Computed values

wurtzite GaN (space group P63mc), F on N's site next to a vacancy of Ga, charge +1, spin 1, about Cs symmetry, nucleus: N with 3 Ga at 1.87 to 1.88 Å, 3.41 Å from the atom with the most spin
functional: HSE06
remark: the ground state is unsure
isotropic hyperfine parameter A_iso of ¹⁴N: 9.72 MHz
¹⁴N anisotropic hyperfine constant b (A∥ = a + 2b): 3.23 MHz
¹⁴N NQCC: -1.01 MHz
quadrupole asymmetry parameter: 0.08
Voronoi spin population of the atom: 0.133 electrons
s-projected spin magnetization within the atom's PAW sphere: 0.008 electrons

Mo (110), bare, benzotriazole adsorbed, 1.12 nm² cell
functional: r2SCAN+rVV10
minimum interatomic distance between C of the adsorbed molecule and Mo of the substrate surface: 2.19 angstrom
minimum interatomic distance between N of the adsorbed molecule and Mo of the substrate surface: 2.18 angstrom
(d_ads − d_gas)/d_gas for the molecule's most stretched N-N bond: 11 %
net charge of the adsorbed molecule by Bader charge analysis: -1.73 e

OH-terminated α-cristobalite SiO2(101) bearing 4.9 single Si–OH groups per square nanometer, Hf atom (in H2HfI2N; bonded to N and 2 I, and to 2 O of the surface) of the adsorbed product of the step O-HfI3* + NH3 → O-HfI2(NH2)* + HI (earlier: HfI4 binds at O-H and loses I as HI), coverage 0.61 per nm²
functional: HSE06 ΔSCF on r2SCAN+rVV10 geometries
remark: its lab check passed, but had no case like this; its calibration, in a metal, may not carry over; the product may have lower forms; less sure for a transition metal in a compound
Hf 4f7/2 binding energy (referenced to the vacuum level of the adsorbate-free surface, calibrated to one measured line): 22.74 eV

the Σ9 (114)[1-10] symmetric tilt grain boundary in fcc Au
functional: PBEsol + Landauer transport
remark: the same calculation in r2SCAN missed its lab check; a lower structure may exist; may depend on the cell's size
specific resistance (resistance × area): 0.151 fΩ m²
mean electron reflectivity: 11.7 %
Landauer conductance divided by cross-sectional area: 0.7754 ×10¹⁵ S/m²

amorphous Si3N4 with 4.3 NH2 and 4.3 NH per nm², carrying the product of Mo(CO)6 → Mo(CO)5* + CO, reaction Mo(CO)5* + H2 → Mo(CO)4(H2)* + CO, 1.16 nm² cell
functional: rev-vdW-DF2//r2SCAN+rVV10
remark: not checked against measurements; its edge-sharing tetrahedra may be unusually reactive; one patch of a glass that a learned potential made; the ligand could probably leave far faster unaided; the slab has a lower form
energy barrier with respect to the adsorbed state: 1.47 eV
apparent activation energy relative to the separated reactants: 1.37 eV

hexafluorobutadiene adsorbed on hydroxylated monoclinic HfO2(-111), with 2.3 terminal OH and 2.3 bridging OH per nm², coverage 0.76 per nm², intact
functional: r2SCAN+rVV10
remark: a bond of the surface opens
surface deformation energy: 1.89 eV
E(adsorbate in adsorbed geometry) − E(relaxed free adsorbate): 3.46 eV
interaction energy of the deformed adsorbate and surface: -6.51 eV
Ec^nl contribution to E_ads: -0.51 eV

amorphous InGaZnO4 (cooled at 270 K/ps), O atom (bonded to 2 In and 1 Ga; 3.33 Å from the defect) at an O vacancy holding two H (charge +2; as one H on metal and a hydroxyl; the missing O was bonded to 2 In and 2 Ga; nearest metals Ga at 1.8 Å, In at 2.0 Å, Ga at 2.4 Å, In at 2.6 Å and In at 3.7 Å)
functional: r²SCAN
remark: such values missed their lab check; a learned potential made the glass
C_Q (e²qQ/h) of ¹⁷O: 6.11 MHz
η (EFG): 0.33

dimer-reconstructed Si(100)-(2×1) surface with each dimer atom capped by one H, etch step (*O)(*Si)(*SiH)SiF + HF(g) → (*O)(*SiH)SiF2 + *SiH (HF breaking the Si-Si back bond; O inserted in one of its back bonds), 1.18 nm² cell
functional: RPBE//r2SCAN+rVV10
remark: not checked against measurements
adsorption energy of the reactant in the initial state, negative when bound: -0.08 eV
ΔE from the separated reactants to the product: -1.01 eV

bare Ru(0001), reaction [C6H13S]* + HfCl4 → Cl* + [C6H13S]HfCl3 at a full inhibitor layer of hexanethiol (bound by HexSH → C6H13S* + ½ H2; 5.7 per nm²), 1.57 nm² cell
functional: r2SCAN+rVV10
remark: not checked against measurements; the separated products may be too high
net reaction energy with reactants and products at infinite separation: 1.90 eV

tetragonal GeSi3 (space group P-4m2, No. 115), substitutional ruthenium impurity at the germanium site, an ordered alloy
functional: r²SCAN
remark: may be far off, from a poor partition
Bader charge of the Ru atom in charge state 0: -1.31 e

Ti5Si3 (space group P63/mcm), r2SCAN structure
functional: PBEsol
Sharvin conductance per unit area through the (0001) plane: 0.396 ×10¹⁵ S/m²
Sharvin conductance per unit area through the (10-10) plane: 0.288 ×10¹⁵ S/m²
Sharvin conductance per unit area through the (11-20) plane: 0.287 ×10¹⁵ S/m²
Sharvin conductance per unit area through the (10-11) plane: 0.377 ×10¹⁵ S/m²

wz-GaN:Mg,Ti with 25% Mg and 25% Ti as percentages of all cation sites, stress-free, one quasi-random Ga24Mg12Ti12N48 cell
functional: r2SCAN+rVV10
remark: not checked against measurements
basal-plane static dielectric constant at fixed strain: 10.99
clamped static relative permittivity along the c axis: 12.77

the gas-phase dissociative ionization e⁻ + MoMeF5 → MoMeF4⁺ + F + 2 e⁻
functional: CCSD(T)//ωB97X-D3(BJ)
remark: not checked against measurements; some of this molecule's thresholds have a large triples correction; a ground state's spin is unsure
thermodynamic threshold energy at 0 K: 12.51 eV

gas-phase reaction GeMe3(O2CH) → GeHMe3 + CO2
functional: transition-state theory on r2SCAN-D4//PBE0-D3(BJ)
remark: not checked against measurements
decadic logarithm of k∞ in s⁻¹ at a temperature of 200 °C: -6.7
decadic logarithm of k∞ in s⁻¹ at a temperature of 300 °C: -3.2
decadic logarithm of k∞ in s⁻¹ at a temperature of 400 °C: -0.8

first intermediate in the aqueous cleavage of the Si-N bond of Si(NH2)-NH at a corner of the cage Si4(NH)6, whose other corners bear H (a cluster model of silicon nitride) by F⁻, 3 further explicit waters, etchant at 1 mol/L, associative path; at this point: adduct
functional: B3LYP-D4/C-PCM
interatomic distance r(Si-N) for the bond to the departing group: 1.882 angstrom
new Si–F bond length: 1.846 angstrom
angle between the newly formed bond and the leaving-group bond: 178 deg

3C-SiC (F-43m) containing 3.0×10²¹ cm⁻³ of substitutional Sb_C (6.25% of the C sublattice), periodic array of neutral dopants, at the undoped r2SCAN lattice, no spin-orbit coupling
functional: TASK on r2SCAN geometries
remark: not checked against measurements
doping-induced valence band edge shift (aligned at the host cores): 0.685 eV
spectral weight retained by the valence band edge: 54 %
Sb character of the VBM: 30 %
energy shift of the bottom of the conduction band on doping, with the cores of the host atoms lined up: -0.297 eV
retained spectral weight at the conduction band minimum (CBM): 96 %
Sb character at the bottom of the conduction band: 8.1 %